Calculated properties

With a collision-limit estimate on ωB97M-V//PBE0-D3(BJ) with Lindemann falloff, we obtain for the gas-phase reaction CH3CHCH2 → CH2CHCH2 + H (remark: not checked against measurements) a log10 of an upper bound on the rate constant in s⁻¹ at 300 °C, in 100 Pa of N2 of -16.9.